Calculated properties

At the PBE level, Pb6SSe5 (space group C2/m) (remark: without LO-TO splitting) shows a highest-frequency Γ mode without LO–TO splitting of 159 cm^-1.
At the SevenNet-0 (machine-learned potential) level, Ni2GeSi (space group Pmn21) (remark: without LO-TO splitting) shows a highest-frequency Γ mode without LO–TO splitting of 340 cm^-1.
At the MACE-MPA-0 (machine-learned potential) level, RuCoSi2 (space group P21) (remark: without LO-TO splitting) shows a highest-frequency Γ mode without LO–TO splitting of 431 cm^-1.
According to PET-MAD-S 1.6 (machine-learned potential), WMoGeSi₃ (space group #38) (remark: without LO-TO splitting) has a highest-frequency Γ mode without LO–TO splitting of 412 cm^-1.
According to PET-MAD-S 1.6 (machine-learned potential), Si₃C₂Ge (space group #119) (remark: without LO-TO splitting) has a highest-frequency Γ mode without LO–TO splitting of 768 cm^-1.
At the MACE-MPA-0 (machine-learned potential) level, RuNiSi₂ (space group #4) (remark: without LO-TO splitting) shows a highest-frequency Γ mode without LO–TO splitting of 373 cm^-1.
At the PBEsol level, YSc₂AlN₄ (space group #8) (remark: without LO-TO splitting) shows a highest-frequency Γ mode without LO–TO splitting of 643 cm^-1.
At the PBEsol level, TaNbP4 (space group Cm) (remark: without LO-TO splitting) shows a highest-frequency Γ mode without LO–TO splitting of 444 cm^-1.